Computed values

GaMoO₄ (I4₁md, no. 109)
functional: r²SCANh
calculated least direct gap: 2.20 eV
calculated band gap with spin-orbit coupling: 2.01 eV
density: 6.05 g/cm³
energy above competing phases: 39 meV/atom

Ta2Ru (I4/mmm)
functional: r2SCAN
density: 15.55 g/cm³
energy above competing phases: 15 meV/atom
cohesive energy: 7.74 eV/atom
states at Fermi level: 0.65 per eV per atom